First-principles data

DFT-PBE predicts that tetragonal ScRh₄Al₄Si₄ (I4/mmm, tetragonal) has a magnetization M of 0.00 Bohr magnetons per atom.
DFT-r2SCAN predicts that cubic PaB₁₂ (Fm3̄m, cubic) has a magnetization M of 0.00 Bohr magnetons per atom.
HSEsol predicts that RbZn3ScS5 (R3m) has a magnetization M of 0.00 Bohr magnetons per atom.
DFT-r2SCAN predicts that hexagonal lithium magnesium borate (P6̄, hexagonal) has a magnetization M of 0.00 Bohr magnetons per atom.
r2SCAN+rVV10 gives monoclinic AgCuS₄ (P2/m, monoclinic) a magnetization M of 0.00 Bohr magnetons per atom.
DFT-r2SCAN predicts that tetragonal Rb₂NaReO₅ (I4mm, tetragonal) has a magnetization M of 0.00 Bohr magnetons per atom.
r2SCAN+U gives tetragonal RbCuMnF₆ (P4̄m2, tetragonal) a magnetization M of 0.33 Bohr magnetons per atom.
DFT-r2SCAN predicts that LiMn3Se4 (I-42m) has a magnetization M of 0.00 Bohr magnetons per atom.